First-principles data

1. wurtzite GaN, P–Ca defect pair (PN–CaGa), net spin 0 μB at charge +3 and 1 μB at charge +2, in a metastable form at charge +3: DD-r2SCAN (remark: it has rearranged away from the named sites; one charge is never the lowest (negative U); the same atoms are lower as another defect; such values missed their lab check) relaxation energy (charge +3, from the geometry of charge +2) 0.52 eV, Huang Rhys factor (charge +3, from the geometry of charge +2) 15, effective phonon energy (charge +3, along the +3/+2 configuration coordinate) 29 meV, relaxation energy (charge +2, from the geometry of charge +3) 0.59 eV, Huang Rhys factor (charge +2, from the geometry of charge +3) 17, effective phonon energy (charge +2, along the +3/+2 configuration coordinate) 29 meV
2. HfZrO4 (Pc), Sc on Hf's site next to a vacancy of O, on the O site with 2 Hf + 2 Zr neighbours at a mean 2.19 Å, net spin 0 μB at charge -1 and 1 μB at charge -2: DFT-HSE06 (remark: the pair isn't bound at some charges; such values missed their lab check) relaxation energy (charge -1, from the geometry of charge -2) 0.81 eV, Huang Rhys factor (charge -1, from the geometry of charge -2) 19, effective phonon energy (charge -1, along the -1/-2 configuration coordinate) 33 meV, effective phonon energy (charge -2, along the -1/-2 configuration coordinate) 32 meV
3. 4H-SiC (P63mc), vacancy of Si next to interstitial H, on the hexagonal site of Si, net spin 1 μB at charge 0 and 2 μB at charge -1: HISS (remark: may be a broken-symmetry spin state; the spin is unsure; such values missed their lab check) relaxation energy (charge 0, from the geometry of charge -1) 0.42 eV, Huang Rhys factor (charge 0, from the geometry of charge -1) 6.2, effective phonon energy (charge 0, along the 0/-1 configuration coordinate) 60 meV, relaxation energy (charge -1, from the geometry of charge 0) 0.31 eV, Huang Rhys factor (charge -1, from the geometry of charge 0) 4.8, effective phonon energy (charge -1, along the 0/-1 configuration coordinate) 56 meV
4. α-quartz SiO2, H–vacancy defect pair (H_{i}–Vac_{O}), net spin 0 μB at charge +1 and 1 μB at charge 0: DD-r2SCAN (remark: one charge is never the lowest (negative U); such values missed their lab check) relaxation energy (charge +1, from the geometry of charge 0) 3.14 eV
5. Si-I, substitutional Cd impurity (CdSi), net spin 2 μB at charge 0 and 1 μB at charge -1: DFT-r2SCAN (remark: the spin is unsure; such values missed their lab check) relaxation energy (charge 0, from the geometry of charge -1) 0.07 eV, Huang Rhys factor (charge 0, from the geometry of charge -1) 3.9, effective phonon energy (charge 0, along the 0/-1 configuration coordinate) 17 meV, relaxation energy (charge -1, from the geometry of charge 0) 0.06 eV, Huang Rhys factor (charge -1, from the geometry of charge 0) 2.7, effective phonon energy (charge -1, along the 0/-1 configuration coordinate) 21 meV
6. β-Ga2O3 (C2/m), C on O's site next to a vacancy of O, on the O site with 4 Ga neighbours at a mean 2.01 Å and the O site with 3 Ga neighbours at a mean 1.87 Å, net spin 1 μB at charge +3 and 0 μB at charge +2: DD-r2SCAN (remark: one charge is never the lowest (negative U); the pair isn't bound at some charges; such values missed their lab check) relaxation energy (charge +3, from the geometry of charge +2) 1.27 eV, Huang Rhys factor (charge +3, from the geometry of charge +2) 31, effective phonon energy (charge +3, along the +3/+2 configuration coordinate) 35 meV, relaxation energy (charge +2, from the geometry of charge +3) 1.36 eV, Huang Rhys factor (charge +2, from the geometry of charge +3) 31, effective phonon energy (charge +2, along the +3/+2 configuration coordinate) 39 meV
7. monoclinic HfO2 (P21/c), Si on Hf's site next to W on Hf's site, net spin 1 μB at charge +3 and 0 μB at charge +2: DFT-r2SCAN (remark: the same atoms are lower as another defect; one charge would lose its carrier to a band; from an extrapolated curve; such values missed their lab check) relaxation energy (charge +3, from the geometry of charge +2) 1.01 eV, Huang Rhys factor (charge +3, from the geometry of charge +2) 34
8. hexagonal La2O3 (P-3m1), Ti on La's site, net spin 1 μB at charge +2 and 0 μB at charge +1: DD-r2SCAN (remark: such values missed their lab check) relaxation energy (charge +2, from the geometry of charge +1) 1.06 eV, Huang Rhys factor (charge +2, from the geometry of charge +1) 38, effective phonon energy (charge +2, along the +2/+1 configuration coordinate) 23 meV, relaxation energy (charge +1, from the geometry of charge +2) 1.18 eV, Huang Rhys factor (charge +1, from the geometry of charge +2) 39, effective phonon energy (charge +1, along the +2/+1 configuration coordinate) 25 meV
9. bixbyite In2O3, substitutional Re on the In site (ReIn), on the In site with 6 O neighbours at a mean 2.19 Å, net spin 1 μB at charge +3 and 2 μB at charge +2: HISS (remark: such values missed their lab check) relaxation energy (charge +3, from the geometry of charge +2) 1.11 eV, Huang Rhys factor (charge +3, from the geometry of charge +2) 25, effective phonon energy (charge +3, along the +3/+2 configuration coordinate) 40 meV, relaxation energy (charge +2, from the geometry of charge +3) 1.16 eV, Huang Rhys factor (charge +2, from the geometry of charge +3) 28, effective phonon energy (charge +2, along the +3/+2 configuration coordinate) 38 meV
10. monoclinic ZrO2 (P21/c, No. 14), substitutional Pd on the Zr site (PdZr), net spin 1 μB at charge -3 and 0 μB at charge -4: DFT-r2SCAN (remark: it has rearranged away from the named sites; a lower electronic state was found; such values missed their lab check) relaxation energy (charge -3, from the geometry of charge -4) 1.74 eV, relaxation energy (charge -4, from the geometry of charge -3) 1.39 eV
11. wurtzite ZnO (P63mc), In on Zn's site next to a vacancy of Zn, net spin 2 μB at charge +1 and 1 μB at charge 0: HISS (remark: such values missed their lab check) relaxation energy (charge +1, from the geometry of charge 0) 0.92 eV, Huang Rhys factor (charge +1, from the geometry of charge 0) 29, effective phonon energy (charge +1, along the +1/0 configuration coordinate) 27 meV, relaxation energy (charge 0, from the geometry of charge +1) 1.08 eV, Huang Rhys factor (charge 0, from the geometry of charge +1) 29, effective phonon energy (charge 0, along the +1/0 configuration coordinate) 33 meV